Computed values

formula	space group	system	functional	remark	result
germanium telluride	-	(100) surface slab, slab thickness of about 12 Å	LDA	-	ionisation energy 4.48 eV
orthorhombic W3ReSe8	Imm2	-	rVV10	-	density of electronic states g(E) within roughly 0.4 eV on either side of the Fermi level 0.221 states/eV per atom
orthorhombic TiWCoPt	Pmmm	Pb substituting for Pt (PbPt), 1-in-8 replacement	r2SCAN+rVV10+SOC	-	density of electronic states g(E) within roughly 0.4 eV on either side of the Fermi level 0.785 states/eV per atom
inverse Heusler Mn2CoSb	-	(1 1 0) surface plane, t_film = 6.3 Å	PBEsol	doubtful	γ_surf 1.69 J/m^2
rhombohedral CoNi2CuAl4	R-3m	neutral Al antisite on the Ni site (AlNi), supercell of 32 atoms	r2SCAN+rVV10	-	density of electronic states g(E) within roughly 0.4 eV on either side of the Fermi level 0.367 states/eV per atom
hexagonal ZrAuZn4	P6/mmm	Nb substituting for Zr (NbZr), 1-in-6 replacement	r2SCAN	-	density of electronic states g(E) within roughly 0.4 eV on either side of the Fermi level 0.380 states/eV per atom
gamma-TiAl	P4/mmm	Ag substituting for Al, 1 in 16	LDA	doubtful: it includes the strain energy of another functional's geometry	substitutional energy 0.73 eV
HfGeO4	I41/a	-	DD-RSH-CAM	-	calculated largest energy gap near the Fermi level 7.763 eV; calculated electronic gap between occupied and empty levels 7.763 eV
TaNbMoMn	P4mm	(110) surface, 6.6 Å film	PBEsol+SOC	-	E_vac − EF 4.73 eV
YAlC	Cmcm	-	r2SCAN+SOC	-	density of electronic states g(E) within roughly 0.4 eV on either side of the Fermi level 0.133 states/eV per atom
trigonal HfSnS3Te	P3m1	As substituting for S (AsS) (site 2 of 3), 1-in-12 replacement	PBEsol	-	density of electronic states g(E) within roughly 0.4 eV on either side of the Fermi level 0.273 states/eV per atom
Ba2Pt2Ga2SnPbGe2	C2	-	PBEsol	-	density of electronic states g(E) within roughly 0.4 eV on either side of the Fermi level 0.368 states/eV per atom; polycrystalline shear modulus in the Voigt-Reuss-Hill approximation 36.21 GPa; isotropic Young's modulus in the Voigt–Reuss–Hill (VRH) scheme 92.95 GPa; highest zone-center phonon frequency of the computed cell 212.6 1/cm; mixing energy relative to BaPtGaSnGe and BaPtGaPbGe in the Aem2 structure 2.314 meV per atom; ν_VRH 0.283
monoclinic Nb2WMo6	C2/m	-	PET-OMAD-S (machine-learned potential)	-	ΔEf -0.06 eV per atom
MgYAuCu	-	(110) surface slab, ca. 7 Å thick, outermost gold exchanged for palladium	optB88-vdW	doubtful	E_vac − EF 3.55 eV
MgCd7SSe7	P3m1	-	HSE06	-	calculated largest energy gap near the Fermi level 1.709 eV; calculated electronic gap between occupied and empty levels 1.709 eV
orthorhombic Al2BAs3	Imm2	(0 1 0) surface plane, t_film = 17.1 Å	HSE12	-	calculated minimum direct band gap 1.748 eV
tetragonal Pd4NiCu3	P4/mmm	Co substituting for Cu (CoCu) (site 2 of 3), 1-in-12 replacement	r2SCAN	doubtful	substitutional energy 0.21 eV
monoclinic NbCrTe5	P21/m	(1 0 0) surface plane, t_film = 8.8 Å	MS-B86bl	doubtful: it includes the strain energy of another functional's geometry	γ_surf 0.55 J/m^2
tetragonal TiNb2Mo3	P4/mmm	Ta substituting for Nb (TaNb), 1-in-8 replacement	PBEsol	-	substitutional energy -0.10 eV
CoPtGe4	R-3m	-	PET-OMat-S (machine-learned potential)	-	single-crystal elastic constant C44 35.63 GPa; ν_VRH 0.378; vL (polycrystal) 4.238 km s⁻¹; polycrystalline transverse sound velocity 1.880 km s⁻¹; Debye temperature from elastic constants 246.6 K
monoclinic Ca2Hf3O8	C2/m	-	LDA	doubtful	mh* (harmonic average over directions) 1.855 m_e
tetragonal La2SbTe3	P4/nmm	-	LDA	-	density of electronic states g(E) within roughly 0.4 eV on either side of the Fermi level 0.205 states/eV per atom
epsilon1-copper germanide	-	-	r2SCAN+D3(BJ)	-	density of electronic states g(E) within roughly 0.2 eV on either side of the Fermi level 0.266 states/eV per atom
MoP2	Cmc21	Au substituting for Mo, 1 in 12	HSE06	-	substitutional energy 4.48 eV